a single Cu adatom on Al(110)
functional: RPBE
remark: the same calculation in r2SCAN+rVV10 missed its lab check on barriers; the adatom is metastable, as it's lower once it enters or rearranges the surface
hopping diffusion barrier in the easiest direction: 0.483 eV
hopping diffusion barrier in the second easiest direction: 1.037 eV
barrier for exchange with a surface atom: 0.446 eV

single Cu adatom on the Co(0001) surface alloy with 25 at.% Ru in the outermost layer
functional: RPBE
remark: not checked against measurements; the added element's arrangement is assumed
hopping diffusion barrier in the easiest direction: 0.132 eV

single Mg adatom on bare α-quartz SiO2(0001), closed by siloxane bridges
functional: r2SCAN+rVV10
remark: this method missed its lab check on barriers
hopping diffusion barrier in the easiest direction: 0.013 eV

Ti/Ti(2 ML)/Ta(110) (single adatom, pseudomorphic film)
functional: RPBE
remark: not checked against measurements; the added element's arrangement is assumed
hopping diffusion barrier in the easiest direction: 0.143 eV
hopping diffusion barrier in the second easiest direction: 0.184 eV

isolated Cu adatom on a 1T-PtSe2 monolayer
functional: DFT (PBEsol)
remark: the same calculation in r2SCAN+rVV10 missed its lab check on barriers
hopping diffusion barrier in the easiest direction: 0.159 eV

lone Cu adatom on an Cr-doped Cu(100) surface (1/4 of top-layer sites substituted)
functional: r2SCAN+rVV10
remark: not checked against measurements; the added element's arrangement is assumed
hopping diffusion barrier in the easiest direction: 0.620 eV
barrier for exchange with a surface atom: 0.872 eV

single gold atom supported on bare α-Al2O3(0001)
functional: HSE06//r2SCAN+rVV10
remark: the same calculation in r2SCAN+rVV10 missed its lab check on barriers
hopping diffusion barrier in the easiest direction: 0.251 eV

lone Ru adatom on an Ag-doped Ru(0001) surface (1/4 of top-layer sites substituted)
functional: RPBE
remark: not checked against measurements; the added element's arrangement is assumed
hopping diffusion barrier in the easiest direction: 1.846 eV
barrier for exchange with a surface atom: 1.718 eV